Simulation summary

aqueous GaCl2(H2O)-PH2 + HCl reaction (Ga–P cleavage, GaP cluster model), 3 extra explicit H2O, [preassociated etchant] = 1 M, via initial coordination of the entering group to the metal; PBE0-D3(BJ)/SMD//B3LYP-D4 (remark: this method missed its lab check; in ωB97M-V/SMD it lies below a neighboring minimum, so is no barrier from that side; includes the metal's uptake of water; the metal may hold too few waters); Gibbs energy of the third transition state relative to the separated reactants (Ga-P breaks, 25 °C) -11.7 kJ/mol
scission of the Si-N bond of Si(NH2)3-NH2 (a Si3N4 model cluster) by OH⁻ in aqueous solution, associative pathway, 3 additional explicit waters, etchant concentration 1 mol/L; r2SCAN-D4/SMD//B3LYP-D4 (remark: this method missed its lab check; in ωB97M-V/SMD it lies below a neighboring minimum, so is no barrier from that side); Gibbs energy of the third transition state relative to the separated reactants (Si-N breaks and H transfer, 25 °C) 22.5 kJ/mol
cleavage of the Si-N bond in SiF3-NH2 (a Si3N4 model cluster) by aqueous F⁻, associative pathway, 3 additional explicit waters, etchant concentration 1 mol/L; r2SCAN-D4/SMD//B3LYP-D4 (remark: this method missed its lab check; in ωB97M-V/SMD it lies below a neighboring minimum, so is no barrier from that side); Gibbs energy of the third transition state relative to the separated reactants (2 H transfers, 25 °C) -5.1 kJ/mol
aqueous Si(CH2SiH3)(OH)2-NHSiH3 + F⁻ reaction (Si–N cleavage, SiCN cluster model), associative pathway, 3 additional explicit waters, etchant concentration 1 mol/L; LC-ωPBE-D3(BJ)/SMD//B3LYP-D4 (remark: this method missed its lab check; in ωB97M-V/SMD it lies below a neighboring minimum, so is no barrier from that side); Gibbs energy of the third transition state relative to the separated reactants (Si-N breaks and H transfer, 25 °C) 70.4 kJ/mol
peracetic acid oxidation of the Si-H bond of Si(OH)3-H in water, 3 extra explicit H2O, [etchant] = 1 M, multistep oxidation pathway; ωB97M-V/SMD//B3LYP-D4 (remark: this method missed its lab check; probably too high, as this functional overestimates saddles with a long O-O bond); Gibbs energy of the third transition state relative to the separated reactants (H-O forms, Si-H breaks, O-O breaks and 2 H transfers, 25 °C) 103.0 kJ/mol
Si-N bond-breaking reaction in wet etching of silicon nitride by aqueous HF plus H3O⁺ (cluster model Si(NHSiH3)2F-NHSiH3), reactants plus 3 explicit H2O, preformed etchant complex conc. 1 M, associative mechanism; ωB97M-V/SMD//B3LYP-D4 (remark: this method missed its lab check); Gibbs energy of the third transition state relative to the separated reactants (Si-O forms, 25 °C) -20.5 kJ/mol; Gibbs energy of the fourth intermediate relative to the separated reactants (adduct, 25 °C) -57.3 kJ/mol; Gibbs energy of the fifth intermediate relative to the separated reactants (adduct, 25 °C) -40.2 kJ/mol; Gibbs energy of the fifth transition state relative to the separated reactants (2 H transfers, 25 °C) -27.8 kJ/mol; Gibbs energy of the sixth intermediate relative to the separated reactants (adduct, 25 °C) -84.0 kJ/mol; Gibbs energy of the sixth transition state relative to the separated reactants (Si-N breaks, 25 °C) -47.6 kJ/mol
hydrolytic Si–N scission by the acid H3O⁺(aq) in a Si(NH2)F2-NH2 cluster representing silicon nitride, associative pathway, 3 additional explicit waters, etchant concentration 1 mol/L; ωB97M-V/C-PCM//B3LYP-D4 (remark: this method missed its lab check; in ωB97M-V/SMD it lies below a neighboring minimum, so is no barrier from that side); Gibbs energy of the third transition state relative to the separated reactants (H transfer, 25 °C) -28.7 kJ/mol
aqueous cleavage of the Ti-N bond of Ti(NH2)3-NHTi(NH2)3 (a cluster model of a nitrogen-rich nitride of Ti) by HF with H3O⁺, 3 extra explicit H2O, [preassociated etchant] = 1 M, via initial coordination of the entering group to the metal; ωB97M-V/C-PCM//B3LYP-D4 (remark: this method missed its lab check; the vibrations don't confirm a saddle; includes the metal's uptake of water; the metal may hold too few waters; forms with a further bridge, which can be much lower, were left out); Gibbs energy of the third transition state relative to the separated reactants (Ti-N breaks, 25 °C) -453.0 kJ/mol
aqueous cleavage of the Sn-O bond of Sn(CH3)(OH)2-OSn(OH)2CH3 (a cluster model of a tin-oxo resist) by two HF, 3 extra explicit H2O, [preassociated etchant] = 1 M, via initial coordination of the entering group to the metal; r2SCAN-D4/SMD//B3LYP-D4 (remark: this method missed its lab check; no saddle was found, so a constrained structure stands in for it; includes the metal's uptake of water; the metal may hold too few waters; forms with a further bridge, which can be much lower, were left out); Gibbs energy of the third transition state relative to the separated reactants (Sn-F forms, 25 °C) -28.9 kJ/mol
aqueous cleavage of the Si-N bond of Si(NH2)2(OH)-NHSiH3 (a cluster model of silicon nitride) by acetic acid, associative pathway, 3 additional explicit waters, etchant concentration 1 mol/L; r2SCAN-D4/SMD//B3LYP-D4 (remark: this method missed its lab check; in ωB97M-V/SMD it lies below a neighboring minimum, so is no barrier from that side); Gibbs energy of the third transition state relative to the separated reactants (H transfer, 25 °C) -21.4 kJ/mol
the aqueous cleavage of the Si-Si bond of SiH2-SiH2 in the ring SiH2(SiH2)3 (a cluster model of amorphous silicon) by F⁻, 3 further explicit waters, etchant at 1 mol/L, associative path; DLPNO-CCSD(T)/CBS//B3LYP-D4 plus ωB97M-V/SMD solvation (remark: this method missed its lab check; no saddle was found, so a constrained structure stands in for it); Gibbs energy of the third transition state relative to the separated reactants (Si-O forms, 25 °C) 42.8 kJ/mol
Si-Si bond cleavage in Si(OH)2F-SiH3 (a cluster model of silicon) by F⁻ in aqueous solution, associative pathway, 3 additional explicit waters, etchant concentration 1 mol/L; LC-ωPBE-D3(BJ)/SMD//B3LYP-D4 (remark: this method missed its lab check; in ωB97M-V/SMD it lies below a neighboring minimum, so is no barrier from that side); Gibbs energy of the third transition state relative to the separated reactants (H transfer, 25 °C) 49.2 kJ/mol